Calculated properties

Crystal & Space group & Case & Theory & Remark & Result \\
\hline
VW3 & Immm & - & rSCAN & - & density of states within about 0.4 eV of the Fermi level 0.437 states/eV per atom \\
HfScGa$_4$ & Pmmm, no. 47 & m/n superlattice, m = 1, n = 1 & LDA & - & density of states within about 0.4 eV of the Fermi level 0.324 states/eV per atom \\
CdSSe$_2$ & C2/m, no. 12 & - & PBEsol & - & density of states within about 0.4 eV of the Fermi level 0.127 states/eV per atom \\
Pd$_4$GeSi & P4/mmm, no. 123 & - & PBEsol & - & density of states within about 0.4 eV of the Fermi level 0.375 states/eV per atom \\
Sc$_4$FeCo & I422, no. 97 & - & OFR2 & - & density of states within about 0.4 eV of the Fermi level 1.125 states/eV per atom \\
PtAg3 & Pm-3m & - & AM05 & - & density of states within about 0.4 eV of the Fermi level 0.323 states/eV per atom \\
CrFeIr$_6$ & Pmma, no. 51 & m/n superlattice, m = 2, n = 2 & PBEsol & not the ground state & density of states within about 0.4 eV of the Fermi level 0.987 states/eV per atom; spin polarisation near the Fermi level 10.53 %; largest spin moment on one atom 2.579 μB; orbital moment of the most magnetic element 0.115 μB \\
MoWRhCo & Pmmm, no. 47 & m/n superlattice, m = 1, n = 1 & BEEF-vdW & - & density of states within about 0.4 eV of the Fermi level 0.781 states/eV per atom \\
MoCo$_2$Ga & I4/mmm, no. 139 & - & PBEsol & - & density of states within about 0.4 eV of the Fermi level 0.974 states/eV per atom; spin polarisation near the Fermi level 6.44 %; largest spin moment on one atom 0.163 μB \\
Nb5RuSiGe & P-4m2 & 2 + 2 superlattice & PBEsol & - & density of states within about 0.4 eV of the Fermi level 0.507 states/eV per atom; shear modulus (Hill average) 109.7 GPa; Young's modulus (Hill average) 280.6 GPa; elastic constant C11 376.4 GPa; elastic constant C12 124.7 GPa; elastic constant C13 121.2 GPa \\
PdPtZn$_2$O$_4$ & R$\bar{3}$m, no. 166 & m/n superlattice, m = 1, n = 1 & r2SCAN & - & density of states within about 0.4 eV of the Fermi level 0.601 states/eV per atom \\
Nb2V2CrMoAl2 & Pm & 1 + 1 superlattice & v2-sregTM & doubtful: the average over energy may be far from the value at the Fermi level itself, and can even change the other way & density of states within about 0.4 eV of the Fermi level 1.124 states/eV per atom \\
BaSrCaMg & Pmm2, no. 25 & m/n superlattice, m = 3, n = 3 & r2SCAN & - & density of states within about 0.4 eV of the Fermi level 1.080 states/eV per atom \\
V$_4$MnCrAl$_2$ & Pmmm, no. 47 & m/n superlattice, m = 2, n = 2 & v2-sregTM & - & density of states within about 0.4 eV of the Fermi level 1.060 states/eV per atom \\
Fe$_2$Pt$_3$Ni & P4/mmm, no. 123 & - & v2-sregTM & - & density of states within about 0.4 eV of the Fermi level 0.945 states/eV per atom; spin polarisation near the Fermi level -44.25 %; largest spin moment on one atom 3.027 μB \\
Ti2TaMoCu2 & P21/m & 2 + 2 superlattice & PBEsol & - & density of states within about 0.4 eV of the Fermi level 0.732 states/eV per atom \\
TiSnSe2S2 & P2/m & 2 + 2 superlattice & r2SCAN+D3(BJ) & - & density of states within about 0.4 eV of the Fermi level 0.193 states/eV per atom \\
Sn2CdGeSeSTe2 & Pm & 2 + 2 superlattice & rev-vdW-DF2 & - & density of states within about 0.4 eV of the Fermi level 0.167 states/eV per atom \\
Ta$_2$Nb$_2$C$_3$ & R3m, no. 160 & m/n superlattice, m = 4, n = 4 & HSE06 & - & density of states within about 0.4 eV of the Fermi level 0.211 states/eV per atom \\
PtTe & P63/mmc & - & LDA & - & density of states within about 0.4 eV of the Fermi level 0.556 states/eV per atom \\
CrRu$_2$ZnGa & P4/mmm, no. 123 & m/n superlattice, m = 1, n = 1 & mBEEF & - & density of states within about 0.4 eV of the Fermi level 0.550 states/eV per atom; spin polarisation near the Fermi level 45.04 %; largest spin moment on one atom 2.310 μB \\
Mo4IrRhCo2 & P4/mmm & 1 + 1 superlattice & r2SCAN & - & density of states within about 0.4 eV of the Fermi level 0.625 states/eV per atom \\
BaMg$_2$Pt & Cmcm, no. 63 & - & PBEsol & - & density of states within about 0.4 eV of the Fermi level 0.546 states/eV per atom \\
TaFe$_2$Ni$_2$Zn & P$\bar{4}$m2, no. 115 & m/n superlattice, m = 2, n = 2 & mBEEF & - & density of states within about 0.4 eV of the Fermi level 0.766 states/eV per atom; spin polarisation near the Fermi level -23.93 %; largest spin moment on one atom 2.183 μB \\